DFT results

C (Fd-3m), Fe on C's site, charge +1, spin 1/2, about D2d symmetry, nucleus: C with 3 C at 1.51 Å and 1 Fe at 1.75 Å, 1.75 Å from the atom with the most spin, mean of 4 alike by DD-PBE0 on HSE06 geometries -> A_iso(¹³C) -21.3 MHz, anisotropic ¹³C HFC A_aniso (A∥ = A_iso + 2A_aniso) -2.55 MHz, ∫(ρ↑ − ρ↓) dV over the atom's Voronoi cell -0.040 electrons
clean (1-102) face of α-Al2O3, recoil ejection of O from the surface, T = 0 K, cell area A = 1.22 nm², outward recoil ⊥ surface, O bound to 4 substrate Al atoms, height −0.92 Å relative to the topmost atom by DFT (r2SCAN) (remark: not checked against measurements) -> frozen-geometry removal energy E_rem of neutral O 10.08 eV
tetragonal PbTiO3, vanadium incorporated on the lead sublattice by hybrid DFT (HSE06) -> distance between V and its nearest neighbor O in the +3 charge state 1.55 Å, displacement of V from the lattice site in charge state +3 0.97 Å, distance between V and its nearest neighbor O in the +1 charge state 1.94 Å, displacement of V from the lattice site in charge state +1 0.78 Å, distance between V and its nearest neighbor O in the 0 charge state 1.98 Å, displacement of V from the lattice site in charge state 0 0.89 Å
Al2Sc (Fd-3m), free-standing 1.07 nm thick (100) film, 11 atomic layers, both faces Al-terminated by RPBE on rescaled r²SCAN geometries -> N(EF) 0.789 states/(eV atom)